DFT results

SrCa2MgSi2O8 in P-3
functional: the RPA on formation and cohesion (on r2SCAN's orbitals)
E<sub>coh</sub> (RPA): 5.77 eV atom⁻¹
ΔE<sub>f</sub>^RPA: -3.30 eV atom⁻¹

Sb<sub>2</sub>OSe<sub>2</sub> in C2/m, No. 12
functional: the RPA on formation and cohesion (on r2SCAN's orbitals)
E<sub>coh</sub> (RPA): 3.17 eV atom⁻¹
ΔE<sub>f</sub>^RPA: -0.64 eV atom⁻¹

NaHfSe<sub>2</sub> in P-3m1, No. 164
functional: the RPA on formation and cohesion (on r2SCAN's orbitals)
E<sub>coh</sub> (RPA): 4.43 eV atom⁻¹
ΔE<sub>f</sub>^RPA: -1.41 eV atom⁻¹

MoIr<sub>7</sub> in Fm-3m, No. 225
functional: the RPA on formation and cohesion (on r2SCAN's orbitals)
E<sub>coh</sub> (RPA): 7.29 eV atom⁻¹
ΔE<sub>f</sub>^RPA: -0.154 eV atom⁻¹